Simulation summary

1. monoclinic Fe2Si2O7 (space group C2/c, no. 15): r2SCAN meta-GGA largest local magnetic moment (spin contribution) 4.130 μB